## gas-phase dissociative ionization e⁻ + AlMe(SMe) → AlMe⁺ + SMe + 2 e⁻
ωB97M-V//ωB97X-D3(BJ) results
remark: not checked against measurements
thermochemical threshold at 0 K: 9.91 eV

## SiH3⁻ + ZnH fragmentation channel in DEA to gaseous ZnH(SiH3)
CCSD(T)//ωB97X-D3(BJ) results
remark: not checked against measurements
thermochemical threshold at 0 K: 1.62 eV

## isolated neutral Co–Te diatomic system, lowest state identified, atoms colliding head-on, vs. initial relative kinetic energy
scalar-relativistic MP2 results
remark: not checked against measurements; less sure, as one determinant describes the pair poorly
r_min(E = 1 eV): 1.850 angstrom

## a-InGaZnO (In:Ga:Zn = 2:1:2), O atom (bonded to 2 In and 2 Zn; 3.07 Å from the defect) at an O vacancy (charge 0; the missing O was bonded to 2 In and 2 Zn; nearest metals Zn at 1.8 Å, In at 1.9 Å, Zn at 2.2 Å, In at 2.5 Å and In at 2.9 Å)
r²SCAN results
remark: such values missed their lab check; a learned potential made the glass; it may ionize in a larger cell
C_Q(¹⁷O): 3.09 MHz
electric-field-gradient (EFG) asymmetry η: 0.59

## free-standing (100) slab of polar orthorhombic (Pca21) Hf0.5Zr0.5O2 with 6 cation layers, polar axis [001], Hf planes alternating with Zr planes, O → 2 F substitution at a coverage of 2 per 26 Å² on each surface
LDA on r²SCAN+rVV10 geometries results
remark: not checked against measurements
surface energy γ (mean of both faces, relative to the crystal and free HF and H2O at 0 K): -1.2 J/m^2
relative energy ΔE with the bulk m-phase (P21/c) and isolated HF and H2O at 0 K as reference states: -262.8 meV per cation
E_rel of the parent crystal (reference: bulk monoclinic P21/c): 43.3 meV per cation
substitution energy per O replaced with 2 F, relative to the clean slab, with HF as reactant and H2O as by-product (negative if exothermic): -2.368 eV
electron potential energy in vacuum outside the positive polar surface minus that outside the negative one: -0.10 eV

## Hf substituting for one Ti atom at a depth of 1.0 Å in Si-terminated C54 TiSi2(111), indexed with a < b < c
rev-vdW-DF2 results
remark: the clean surface is partly reconstructed
vertical position of Hf above the clean surface's outermost atoms: -0.85 angstrom
off-center displacement of Hf: 0.13 angstrom
shortest Hf–Si distance: 2.57 angstrom
Hf Bader charge: 1.20 e
maximum host-atom displacement: 0.18 angstrom

## clean TiN(100), C atom (bonded to 3 H and C) of intact adsorbed SiMe3(OEt), coverage 0.86 × 10¹⁴ cm⁻²
PBEsol ΔSCF on r²SCAN+rVV10 geometries results
remark: not checked against measurements; the hole is probably overscreened in this small cell
core-level C 1s binding-energy shift (relative to C bonded to 3 H and C in gaseous SiMe3(OEt), after adding the adsorbate-free surface's work function): -1.37 eV

## the second transition state in the aqueous cleavage of the Si-N bond of SiH(OH)2-NHSiH3 (a cluster model of silicon nitride) by HF, 3 further explicit waters, etchant at 1 mol/L, associative path; at this point: Si-N breaks
ωB97M-V/SMD//B3LYP-D4 results
Si-N Wiberg bond order (bond to the leaving group): 0.19
IAO charge on the central Si atom: 1.69 e
intrinsic atomic orbital (IAO) charge of the departing nitrogen: -0.98 e

## monoclinic HfO2 (P21/c), Sr on Hf's site next to interstitial H, net spin 0 μB at charge +1 and 1 μB at charge 0
HSE06 + one-dimensional multiphonon theory results
remark: one charge is never the lowest (negative U); the host also self-traps holes; from an extrapolated curve; other routes probably dominate; such values missed their lab check badly, and real capture can be far faster
direct nonradiative multiphonon hole capture cross section at T = 300 K, initial charge state 0: 4.6e-24 cm²
direct nonradiative multiphonon hole capture cross section at T = 450 K, initial charge state 0: 2.5e-22 cm²
hole capture coefficient Cp at 300 K by direct multiphonon capture, initial charge state 0: 3e-17 cm³/s
Ea(σp) near 300 K, q = 0 before capture: 0.30 eV

## p(2×1)-O/Mo(110) (0.5 ML, threefold hollow), S atom (bonded to 2 H, and to Mo of the surface) of intact adsorbed H2S, coverage 0.89 × 10¹⁴ cm⁻²
r²SCAN ΔSCF on r²SCAN+rVV10 geometries results
remark: at best metastable, as a reacted form is lower
S 2p3/2 BE (vs. EF, one-point calibration to experiment): 164.14 eV

## amorphous Ga2O3, O atom (bonded to 3 Ga; 3.17 Å from the defect) at interstitial H (charge -1; as a hydroxyl; nearest metals Ga at 2.4 Å, Ga at 2.7 Å, Ga at 3.6 Å, Ga at 3.7 Å and Ga at 3.7 Å)
r²SCAN results
remark: such values missed their lab check; a learned potential made the glass; metals trap two of the electrons, and in HSE06 such forms are almost never as stable as charge +1
C_Q(¹⁷O): 5.38 MHz
electric-field-gradient (EFG) asymmetry η: 0.68

## wurtzite AlN (P63mc), Sc on Al's site
DD-RSH-CAM results
remark: less sure for a partly filled d or f shell; a charge may not be stable
ε(0/1−) − Ev: 6.37 eV
Ec − ε(0/1−): 0.02 eV

## monoclinic ZrO2, Sb(Zr) defect, dopant-favourable growth limit, (Δμ_Sb, Δμ_Zr) = (-0.57, -7.32) eV with respect to the elements
r²SCAN with HSE06 band edges results
remark: not checked against measurements
defect formation energy of the +1 charge state for EF at the valence band edge: -2.08 eV
defect formation energy of the 0 charge state for EF at the valence band edge: 1.33 eV
defect formation energy of the -1 charge state for EF at the valence band edge: 4.26 eV
formation energy ΔEf with the Fermi level at the center of the bandgap: 0.52 eV

## an isolated pair of neutral Li and In atoms, lowest electronic state found
scalar-relativistic r²SCAN results
energy of the second-lowest electron configuration found relative to the lowest at r = 0.1 Å: 0.80 eV
energy of the second-lowest electron configuration found relative to the lowest at r = 0.125 Å: 0.93 eV
energy of the second-lowest electron configuration found relative to the lowest at r = 0.15 Å: 0.97 eV
energy of the second-lowest electron configuration found relative to the lowest at r = 1.5 Å: 0.86 eV
energy of the second-lowest electron configuration found relative to the lowest at r = 1.6 Å: 0.67 eV
energy of the second-lowest electron configuration found relative to the lowest at r = 1.8 Å: 0.25 eV

## the reaction AlClI2* → AlI2* + Cl* on Al/Co-terminated CoAl(110)
harmonic transition-state theory on RPBE//rev-vdW-DF2 results
base-10 logarithm of the reactive sticking coefficient at 300 °C: 0.0

## Si(100)-(2×1) with coadsorbed NH2 and H (one pair per dimer, all NH2 along one edge of the dimer row), band of the antisymmetric Mo-O stretch of O bonded to Mo (one mode per cell) at the reacting site after the step N-H* + MoO2Cl2 → N-MoO2Cl* + HCl, cell area 1.2 nm²
PBEsol results
remark: the product may have lower forms
average length of the bonds undergoing the stretching vibration: 1.707 angstrom

## CH2C(C)O* dissociation into CH2CO* and C* on Pt(111)
optB88-vdW//rev-vdW-DF2 results
remark: not checked against measurements
energy of reaction with all species adsorbed separately: -0.31 eV

## surface reaction Ta(CH3)2(NH)Cl2(a) → Ta(CH3)2NCl2(a) + H(a) on the N termination of ε-TaN(10-11)
harmonic transition-state theory on optB88-vdW//rev-vdW-DF2 results
remark: the same calculation in rev-vdW-DF2 missed its lab check on barriers; a reactant or product has no intact minimum
log10(k_rev/s⁻¹) at 300 °C, per site at unit coverages: -2.2

## gaseous GaCl3(py), name: trichloro(pyridine)gallium
ωB97M-V//ωB97X-D3(BJ) results
remark: not checked against measurements
IE_v: 10.66 eV
adiabatic IP: 9.73 eV
EA_v: 0.83 eV
adiabatic electron affinity (EA_a): 1.36 eV
vertical electron detachment energy of the anion: 1.68 eV

## gas-phase reaction GaF3 + H2O → GaF2(OH) + HF
transition-state theory on PBE0-D3(BJ) results
remark: not checked against measurements; the saddle lies below the separated products; the reactants first form a complex; the barrier from the reactants' complex may be much higher
log10 of the pseudo-first-order rate constant in s⁻¹ at 100 Pa of co-reactant and 200 °C: 5.8
log10 of the pseudo-first-order rate constant in s⁻¹ at 100 Pa of co-reactant and 300 °C: 6.1
log10 of the pseudo-first-order rate constant in s⁻¹ at 100 Pa of co-reactant and 400 °C: 5.7

## ZrO2:(La,Nb) in the polar Pca2₁ phase, on 6.25% and 6.25% of cation sites respectively, cell and ions relaxed to zero stress, single Zr28La2Nb2O64 SQS cell
r²SCAN+rVV10 results
unit-cell volume per cation site: 34.51 Å³
mean displacement of the anions along the polar axis from the cubic fluorite positions: 0.279 angstrom

## amorphous Al2O3 with 7.2 OH per nm², reaction C5HF6O2* + H* → Hhfac at a full inhibitor layer of hexafluoroacetylacetone (enol) (bound by Hhfac + OH* → C5HO2F6* + H2O; 2.7 per nm²), 1.11 nm² cell
transition-state theory on ωB97M-V//r²SCAN+rVV10 results
remark: r2SCAN+rVV10 missed its lab check on layers' densities and losses; one patch of a glass that a learned potential made; the slab has a lower form
Arrhenius activation energy of the forward reaction at 250 °C: 1.11 eV
lg(k_forward/s⁻¹) at 250 °C: 2.7
log kb (base 10, backward reaction, s⁻¹) at 250 °C: 12.2
Arrhenius activation energy of the gaseous product's desorption step, 250 °C: 0.87 eV
log10 of the desorption rate constant of the gaseous product in s⁻¹ at 250 °C: 9.7

## H-transfer step from adsorbed CH3CH2CHCH2 to the Ir(211) surface, CH3CH2CHCH2* → CH3CHCHCH2* + H*
r²SCAN+rVV10//rev-vdW-DF2 results
remark: the same calculation in rev-vdW-DF2 missed its lab check
energy barrier for the surface reaction from the adsorbed initial state: 0.05 eV
apparent activation barrier, referenced to the gas-phase reactant: -2.39 eV

## CuAu-I GaAlAs2, Ir(Al) defect, atomically ordered alloy
DD-RSH-CAM results
remark: spin-orbit coupling matters here, and is left out; less sure for a partly filled d or f shell; a lower state may be missing
ε(2+/1+) − Ev: 0.30 eV
Ec − ε(2+/1+): 1.73 eV
ε(1+/0) − Ev: 0.69 eV
Ec − ε(1+/0): 1.35 eV
ε(0/1−) − Ev: 1.03 eV
Ec − ε(0/1−): 1.01 eV